1. single Mo adatom on Mo(110) with 25% of the surface-layer atoms replaced by Ge: transition-state theory on PBEsol with r²SCAN+rVV10's prefactor (remark: not checked against measurements; the added element's arrangement is assumed; the prefactor is assumed, and may be tenfold off) exchange rate per path with a surface atom at 25 °C 2000 s⁻¹, exchange rate per path with a surface atom at 100 °C 120000 s⁻¹, exchange rate per path with a surface atom at 250 °C 1.4e+07 s⁻¹, exchange rate per path with a surface atom at 400 °C 1.9e+08 s⁻¹
2. adsorbed layer of CH₂CHCH₂ on Si-terminated NiSi₂(111), slab cell with a surface area of 1.15 nm²: rev-vdW-DF2 (remark: not checked against measurements; the surface itself rearranges) integral formation energy per adsorbate at 2.6 nm⁻², CH₄(g)/H₂(g) references 2.37 eV, integral formation energy per adsorbate at 3.5 nm⁻², CH₄(g)/H₂(g) references 2.40 eV, integral formation energy per adsorbate at 4.3 nm⁻², CH₄(g)/H₂(g) references 2.50 eV, integral formation energy per adsorbate at 5.2 nm⁻², CH₄(g)/H₂(g) references 2.60 eV